β-Si3N4(0001) with 6.0 NH2 and 6.0 NH groups per nm², Cl-substituted at 6.0 NH2 sites per nm², one impact of a neutral 25 eV Ar atom, normal incidence, aimed 0.1 Å from the highest Si atom, on a line passing 1.00 Å from an Cl 1.7 Å above the top and 0.10 Å from an Si 0.1 Å below the top, slab at 0 K, depths below the host's highest atom, negative above it by r²SCAN molecular dynamics (remark: one trajectory, not a mean) → E_kin,slab(t = 255 fs) 5.97 eV, E_kin,slab(t = 416.4 fs) 3.48 eV
silicon (111) capped with CH3, one group per top silicon atom, one impact of a neutral 50 eV Ar atom, normal incidence, trajectory passing 1.03 Å from a H atom 2.3 Å above the top and 1.30 Å from a H atom 2.3 Å above the top, slab at 0 K, depth measured down from the host's highest atom, negative above it by r²SCAN molecular dynamics (remark: one trajectory, not a mean) → E_kin,slab(t = 327.4 fs) 10.89 eV
hydroxylated monoclinic HfO2(-111), with 2.3 terminal OH, 2.3 bridging OH and 2.3 H2O per nm², one impact of a neutral 25 eV Ar atom, incident along the normal, aimed at a point 0.1 Å from the highest Hf atom, on a line that passes 1.78 Å from O 1.0 Å below the top and 0.10 Å from Hf 2.1 Å below the top, slab at 0 K, depths below the host's highest atom, negative above it by r²SCAN molecular dynamics (remark: the total energy wasn't well conserved; one trajectory, not a mean) → E_kin,slab(t = 1.2 fs) 0.00 eV, E_kin,slab(t = 7.1 fs) 0.00 eV, E_kin,slab(t = 13 fs) 0.00 eV, E_kin,slab(t = 18.9 fs) 0.07 eV, E_kin,slab(t = 26.2 fs) 0.93 eV, E_kin,slab(t = 30.3 fs) 3.65 eV
α-quartz SiO2(0001) (9.7 geminal silanols per nm²) with 6.3 OH per nm² replaced by Cl, one impact of a neutral 25 eV Ar atom, normal incidence (θ = 0°), target point 0.1 Å from the highest Si atom, passing 1.97 Å from Cl 2.7 Å above the top and 1.32 Å from H 1.7 Å above the top, slab held at 0 K, depth below the uppermost host atom (negative values above it) by r²SCAN molecular dynamics (remark: the total energy wasn't well conserved; one trajectory, not a mean) → E_kin,slab(t = 37.8 fs) 2.38 eV, E_kin,slab(t = 44.2 fs) 2.73 eV, E_kin,slab(t = 51.1 fs) 7.21 eV, E_kin,slab(t = 89.9 fs) 12.08 eV, E_kin,slab(t = 211.4 fs) 8.46 eV, E_kin,slab(t = 290.9 fs) 7.15 eV